Computed values

Crystal, Case, Functional, Remark, Electric quadrupole coupling constant C_Q of the O-17 nucleus [MHz], η (EFG)
non-crystalline InGaZnO4, "O atom (bonded to 1 In, 1 Ga and 2 Zn; 3.89 Å from the defect) at interstitial H (charge -1; as H on metal; nearest metals Ga at 1.6 Å, Zn at 1.8 Å, Zn at 2.9 Å, Zn at 3.2 Å and Zn at 3.3 Å)", r²SCAN, such values missed their lab check; a learned potential made the glass; the structure isn't a minimum in HSE06; usually not the lowest form at this charge, -1.62, 0.45